crystal  symmetry  system  functional  mean distance from Co to its 6 nearest neighbours [Å]
HfCoNi  Imma  1 + 1 superlattice  GGA-PBE  2.442